First-principles data

a-HfO2/a-InGaZn4O7 stack, Ga atom (bonded to 4 O at 1.82 to 1.93 Å; 2.8 Å from the defect's centre; 0.8 Å into the amorphous InGaZn4O7 from the interface) at an O vacancy (charge +2; 0.6 Å into the amorphous InGaZn4O7 from the interface) in a stack by HSE06 ΔSCF (remark: atoms' shifts narrowly missed their lab check; one small model of the interface; includes a wider rearrangement of the stack) -> gallium 2p binding energy minus its average over the interior of the amorphous InGaZn4O7 lacking the defect -0.05 eV
amorphous indium gallium zinc oxide with an atomic ratio of In:Ga:Zn = 1:4:1, Ga atom (with a share of the trapped electrons; neighbours O at 1.89, 1.91 and 1.98 Å; nearest metal Ga at 2.52 Å; 1.63 Å from the defect) at an O vacancy (charge 0; the missing O was bonded to 2 Ga and 1 Zn; nearest metals Ga at 1.5 Å, Ga at 1.6 Å, Zn at 2.7 Å, Ga at 3.0 Å and Ga at 3.5 Å) by r2SCAN ΔSCF (remark: not checked against measurements; a learned potential made the glass) -> E_B(Ga 2p) − ⟨E_B(Ga 2p, defect-free film)⟩ -0.31 eV
a-Ga-Zn-O (cation ratio Ga:Zn = 2:1), Ga atom (with a share of the trapped electrons; neighbours O at 1.86, 1.94 and 1.95 Å; nearest metal Ga at 2.53 Å; 1.42 Å from the defect) at an O vacancy with one H 2.6 Å away (charge -1; as H on metal; the missing O was bonded to 3 Ga; the metals nearest to the vacant site are Ga at 1.4 Å, Ga at 1.6 Å, Ga at 2.2 Å, Ga at 3.4 Å and Zn at 3.4 Å) by HSE06 ΔSCF on r2SCAN geometries (remark: not checked against measurements; a learned potential made the glass; metals trap two of the electrons; without the cell's charged background, about 0.2 eV higher per unit of positive charge) -> E_B(Ga 2p) − ⟨E_B(Ga 2p, defect-free film)⟩ -0.53 eV
amorphous indium gallium zinc oxide with an atomic ratio of In:Ga:Zn = 3:2:1, Ga atom (with a share of the trapped electrons; neighbours O at 1.94, 2.00, 2.05 and 2.10 Å; nearest metal In at 2.64 Å; 1.66 Å from the defect) at an O vacancy with one H 2.9 Å away (charge -1; as H on metal; the missing O was bonded to 1 In, 1 Ga and 2 Zn; the metals nearest to the vacant site are Ga at 1.7 Å, In at 1.9 Å, Zn at 2.2 Å, Zn at 2.3 Å and In at 3.6 Å) by LAK ΔSCF on r2SCAN geometries (remark: not checked against measurements; a learned potential made the glass; it may ionize in a larger cell; metals trap two of the electrons, and in HSE06 such forms are almost never as stable as charge +1; without the cell's charged background, about 0.2 eV higher per unit of positive charge) -> E_B(Ga 2p) − ⟨E_B(Ga 2p, defect-free film)⟩ 0.07 eV
a-HfO2/a-InGa3Zn2O8 stack, Ga atom (bonded to 4 O at 1.84 to 1.87 Å; 2.4 Å from the defect's centre; 2.3 Å into the amorphous InGa3Zn2O8 from the interface) at an O vacancy with added H (charge +3; 4.2 Å into the amorphous InGa3Zn2O8 from the interface) in a stack by r2SCAN ΔSCF on HSE06 geometries (remark: atoms' shifts narrowly missed their lab check; one small model of the interface; includes a wider rearrangement of the stack; atoms move off their sites; the passivant doesn't stay bonded at the defect) -> gallium 2p binding energy minus its average over the interior of the amorphous InGa3Zn2O8 lacking the defect 1.05 eV
amorphous indium gallium zinc oxide with an atomic ratio of In:Ga:Zn = 2:3:1, Ga atom (neighbours O at 1.87, 1.87 and 1.88 Å; H at 1.58 Å; nearest metal Ga at 3.04 Å; 1.58 Å from the defect) at an O vacancy holding one H (charge +1; as H on metal; the missing O was bonded to 2 Ga and 1 Zn; nearest metals Ga at 1.7 Å, Zn at 2.2 Å, Ga at 2.2 Å, Zn at 2.8 Å and Ga at 3.2 Å) by r2SCAN ΔSCF (remark: not checked against measurements; a learned potential made the glass; includes a lasting rearrangement of the glass; without the cell's charged background, about 0.2 eV higher per unit of positive charge) -> E_B(Ga 2p) − ⟨E_B(Ga 2p, defect-free film)⟩ 0.20 eV
a-In-Ga-O (cation ratio In:Ga = 1:5), Ga atom (with a share of the trapped electrons; neighbours O at 1.97, 2.00, 2.08 and 2.10 Å; nearest metal Ga at 2.52 Å; 1.55 Å from the defect) at an O vacancy with one H 2.2 Å away (charge -1; as H on metal; the missing O was bonded to 3 Ga; the metals nearest to the vacant site are Ga at 1.5 Å, Ga at 1.6 Å, Ga at 2.2 Å, In at 3.2 Å and Ga at 3.4 Å) by LAK ΔSCF on r2SCAN geometries (remark: not checked against measurements; a learned potential made the glass; metals trap two of the electrons, and in HSE06 such forms are almost never as stable as charge +1; without the cell's charged background, about 0.2 eV higher per unit of positive charge) -> E_B(Ga 2p) − ⟨E_B(Ga 2p, defect-free film)⟩ -0.20 eV
wurtzite GaN [P63mc], Zn on Ga's site next to a vacancy of N, charge 0, atom: Ga with 3 N at 1.95 to 1.96 Å, 1.9 Å from the defect by r2SCAN ΔSCF (remark: such values missed their lab check, which had only other elements) -> change in gallium 2p binding energy from its perfect-crystal value 0.20 eV, initial-state term of ΔE_B(Ga 2p) (defective minus perfect crystal) 0.57 eV, final-state contribution to the Ga 2p core-level shift relative to the perfect crystal -0.37 eV
SiO2 on the polar faces of GaN, Ga atom (bonded to 2 N at 1.87 to 1.91 Å, 1 O at 1.93 Å and 1 F at 2.08 Å; bonded to the added F; 0.7 Å into the GaN from the interface at the Ga face (0001) of GaN) at an N vacancy with added F (charge +2; 1.4 Å into the GaN from the interface at the Ga face (0001) of GaN) in a stack by r2SCAN ΔSCF on HSE06 geometries (remark: atoms' shifts narrowly missed their lab check; one small model of the interface; a final state kept from drawing electrons into an empty level) -> Ga 2p chemical shift relative to the same atom in the absence of the defect 1.54 eV
a-In-Ga-O (cation ratio In:Ga = 3:1), Ga atom (neighbours O at 1.89, 1.89, 1.92 and 2.00 Å; H at 1.81 Å; nearest metal In at 3.11 Å; 1.81 Å from the defect) at an O vacancy holding one H (charge +1; as H on metal; the missing O was bonded to 3 In and 1 Ga; nearest metals Ga at 2.0 Å, In at 2.1 Å, In at 2.2 Å, In at 2.4 Å and In at 3.6 Å) by HSE06 ΔSCF on r2SCAN geometries (remark: not checked against measurements; a learned potential made the glass; without the cell's charged background, about 0.2 eV higher per unit of positive charge) -> E_B(Ga 2p) − ⟨E_B(Ga 2p, defect-free film)⟩ 0.27 eV
a-HfO2/a-In3GaZn2O8 stack, Ga atom (bonded to 4 O at 1.79 to 1.94 Å; 2.4 Å from the defect's centre; 1.1 Å into the amorphous In3GaZn2O8 from the interface) at an O vacancy (charge +2; 0.5 Å into the amorphous In3GaZn2O8 from the interface) in a stack by HSE06 ΔSCF (remark: atoms' shifts narrowly missed their lab check; one small model of the interface; includes a wider rearrangement of the stack) -> Ga 2p chemical shift relative to the same atom in the absence of the defect 0.55 eV
a-Ga-Zn-O (cation ratio Ga:Zn = 1:1), Ga atom (neighbours O at 1.86, 1.87, 1.88, 2.09 and 2.15 Å; nearest metal Zn at 2.90 Å; 2.61 Å from the defect) at interstitial H (charge +1; as a hydroxyl; nearest metals Ga at 2.4 Å, Zn at 2.6 Å, Zn at 2.6 Å, Ga at 2.6 Å and Zn at 2.7 Å) by r2SCAN ΔSCF (remark: not checked against measurements; a learned potential made the glass; without the cell's charged background, about 0.2 eV higher per unit of positive charge) -> E_B(Ga 2p) − ⟨E_B(Ga 2p, defect-free film)⟩ 0.52 eV
a-Ga-Zn-O (cation ratio Ga:Zn = 1:2), Ga atom (with a share of the trapped electrons; neighbours O at 1.91, 1.93 and 2.00 Å; nearest metal Zn at 2.47 Å; 1.42 Å from the defect) at an O vacancy (charge 0; the missing O was bonded to 1 Ga and 3 Zn; nearest metals Ga at 1.4 Å, Zn at 2.0 Å, Zn at 2.4 Å, Zn at 2.5 Å and Ga at 3.4 Å) by HSE06 ΔSCF on r2SCAN geometries (remark: not checked against measurements; a learned potential made the glass; includes a lasting rearrangement of the glass) -> E_B(Ga 2p) − ⟨E_B(Ga 2p, defect-free film)⟩ -0.73 eV
a-In-Ga-O (cation ratio In:Ga = 2:1), Ga atom (neighbours O at 1.86, 1.86 and 1.88 Å; H at 1.56 Å; nearest metal Ga at 3.04 Å; 1.56 Å from the defect) at an O vacancy with one H 2.8 Å away (charge -1; as H on metal; the missing O was bonded to 2 In and 2 Ga; the metals nearest to the vacant site are In at 1.8 Å, Ga at 1.9 Å, In at 2.2 Å, Ga at 2.5 Å and Ga at 3.6 Å) by r2SCAN ΔSCF (remark: not checked against measurements; a learned potential made the glass; metals trap two of the electrons, and in HSE06 such forms are almost never as stable as charge +1; includes a lasting rearrangement of the glass; without the cell's charged background, about 0.2 eV higher per unit of positive charge) -> E_B(Ga 2p) − ⟨E_B(Ga 2p, defect-free film)⟩ -0.35 eV
amorphous indium gallium zinc oxide with an atomic ratio of In:Ga:Zn = 1:3:6, nearest metal to an H on metal at an O vacancy holding two H (charge +2) by LAK ΔSCF on r2SCAN geometries (remark: not checked against measurements; a learned potential made the glass; without the cell's charged background, about 0.2 eV higher per unit of positive charge; some sites aren't minima in HSE06; some sites include a lasting rearrangement of the glass) -> Ga 2p ⟨ΔE_b⟩ over 6 Ga sites (zero at the mean Ga binding energy of the film without defects) 0.41 eV, lowest Ga 2p binding energy shift among 6 Ga sites with respect to the Ga average in the defect-free film 0.13 eV, Ga 2p core-level shift (CLS) from the mean Ga 2p BE of the defect-free film, maximum across the 6 sites that are Ga 0.65 eV
amorphous InGaZnO4 of low density (5.24 g/cm³), Ga atom (with a share of the trapped electrons; neighbours O at 1.87, 1.89 and 1.92 Å; nearest metal Zn at 2.35 Å; 3.46 Å from the defect) at interstitial H (charge -1; as a hydroxyl; nearest metals Zn at 2.6 Å, In at 2.7 Å, Ga at 3.4 Å, Ga at 3.5 Å and Zn at 3.6 Å) by HSE06 ΔSCF on r2SCAN geometries (remark: not checked against measurements; a learned potential made the glass; metals trap two of the electrons, and in HSE06 such forms are almost never as stable as charge +1; includes a lasting rearrangement of the glass; without the cell's charged background, about 0.2 eV higher per unit of positive charge) -> E_B(Ga 2p) − ⟨E_B(Ga 2p, defect-free film)⟩ -0.47 eV